Simulation summary

| compound | symmetry | system | functional | remark | result |
|---|---|---|---|---|---|
| ordered zinc blende In<sub>0.5</sub>Ga<sub>0.5</sub>As | - | interstitial Br diffusion, -1 charge state | CCSD(T) embedded in RPA+ | The program warned of gap_may_close; not checked against measurements | migration barrier in the (0 0 1) plane 1.01 eV |
| zinc blende gallium arsenide | - | interstitial Fe diffusion, +1 charge state, unpaired electrons: 3 | RPA+ on r2SCAN's orbitals | The search reached its limit of time before it had tried every likely hop, so a lower path is likelier than usual | migration energy for three-dimensional diffusion 0.42 eV |
| 4H-silicon carbide | - | C-vacancy-assisted migration of C-site O, +2 charge state | RPA+ on HSE06's orbitals | this method missed its lab check | migration barrier in the (0 0 1) plane 4.18 eV |
| BAs | - | Si migration by the interstitial mechanism, zinc-blende, charge +2 | CCSD(T) embedded in RPA+ | In r2SCAN a form with the displaced host atom further from the guest, or the host further rearranged, lies up to 0.8 eV below the lowest compact form; The region's orbitals weren't clearly set apart from the rest in both structures, so the two regions may not be alike; The program warned of embedding_orbital_count_uncertain; this method missed its lab check | migration energy for three-dimensional diffusion 1.55 eV |
| FePtSb6 | C2/m | Sb migration by the interstitial mechanism, path: the easiest | r2SCAN+rVV10 on a learned potential's paths | - | migration energy 1.23 eV |
| rutile tin dioxide | - | interstitial F diffusion, -1 charge state | RPA+ on HSE06's orbitals | this method missed its lab check | barrier height for migration in the [0 0 1] direction 0.08 eV |
| β-gallium oxide | - | interstitial Cr diffusion, +3 charge state, unpaired electrons: 3 | RPA+ on r2SCAN's orbitals | In r2SCAN a form with the displaced host atom further from the guest, or the host further rearranged, lies up to 0.3 eV below the lowest compact form; By the program's test, r2SCAN's top is a crossing of two electronic states, and not a smooth saddle; this method missed its lab check | barrier height for migration in the [0 0 1] direction 1.40 eV |
| θ-alumina | C2/m | Al-vacancy-assisted migration of Al-site Mg, -4 charge state | r²SCAN | - | ΔE<sub>m</sub> ([0 1 0] direction) 2.54 eV; highest transition state energy for dopant hopping 2.36 eV; (0 0 1) in-plane migration barrier (upper bound) 3.25 eV; upper-bound migration barrier for 3D percolation 3.39 eV |
| ZnS | F-43m | Se migration by the vacancy mechanism, zinc-blende, on S's site, paired with a vacancy of S, charge 0 | r²SCAN | The r2SCAN search in 64 sites also met a path whose top is at only about 2.9 eV; The lowest form's or the saddle's largest moves, in the smaller cell and then in HSE06, add up to over 0.8 Å, so HSE06's value is less sure | migration barrier in all three dimensions 3.19 eV; highest transition state energy for dopant hopping 2.72 eV |
| Si3N4 | - | He migration by the interstitial mechanism, β-phase, charge 0 | CCSD(T) embedded in RPA+ | In this method r2SCAN's two structures are level within 0.03 eV, so they probably aren't its own minimum and saddle, and its own barrier may be higher; this method missed its lab check | barrier height for migration in the [0 0 1] direction 0.00 eV |
| bulk 2H-tungsten disulfide | P6<sub>3</sub>/mmc | interstitial As diffusion, -1 charge state | r²SCAN | In r2SCAN a form with the displaced host atom further from the guest, or the host further rearranged, lies up to 0.3 eV below the lowest compact form | migration barrier in the (0 0 1) plane 0.86 eV |
| rutile titanium dioxide | P4<sub>2</sub>/mnm | interstitial Cl diffusion, -1 charge state | r²SCAN | r2SCAN's barrier changed by +0.42 eV from the smaller supercell to the larger, so it may not be converged in the cell's size; In r2SCAN another form that isn't compact lies up to 0.5 eV below the one that the barrier counts from | migration barrier in all three dimensions 1.44 eV |
| orthorhombic yttrium fluoride | Pnma | interstitial Na diffusion, +1 charge state | HSE06 | - | ΔE<sub>m</sub> ([0 1 0] direction) 1.18 eV |
| SrTiO3 | - | H migration by the interstitial mechanism, tetragonal, charge +1 | CCSD(T) embedded in RPA+ | this method missed its lab check | migration energy for three-dimensional diffusion 0.43 eV |
| rock salt magnesium oxide | - | interstitial Li diffusion, +1 charge state | RPA+ on r2SCAN's orbitals | this method missed its lab check | migration energy for three-dimensional diffusion 1.46 eV |
| BaYCuTe<sub>3</sub> | Cmcm | interstitial Cu diffusion, ion charge: 1, path: the easiest | HSE06 on a learned potential's paths | - | migration energy 0.72 eV |